Simulation summary

crystal	case	method	remark	result
hydroxylated (1̄11) surface of monoclinic HfO₂ with 2.3 terminal and 2.3 bridging OH groups per nm²	surface Hf atom (bonded to 6 O, and to O of the adsorbate; 1.6 Å below the adsorbate-free surface's top heavy atom) beside the adsorbed product of the step O-Hf(NEtMe)3* + H2O → O-Hf(NEtMe)2(OH)* + HNEtMe (earlier: Hf(NEtMe)4 binds at O-H and loses NEtMe as HNEtMe), at a coverage of 0.76/nm²	PBEsol ΔSCF on r2SCAN+rVV10 geometries	its lab check passed, but had no case like this; its calibration, in a metal, may not carry over; the product may have lower forms; less sure for a transition metal in a compound	E_B(Hf 4f7/2) (adsorbate-free surface E_vac = 0, calibrated to one experimental line) 21.11 eV
diamond cubic elemental silicon	selenium–selenium complex (Se_Si–Se_Si), spin magnetic moments of 1 and 0 μB in charge states +1 and 0, respectively	HISS + one-dimensional multiphonon theory with HSE06 coupling	depends on the cell's size; from an extrapolated curve; other routes probably dominate; such values missed their lab check badly, and real capture can be far faster	direct nonradiative multiphonon electron capture cross section at T = 300 K, initial charge state +1 1.3e-15 cm²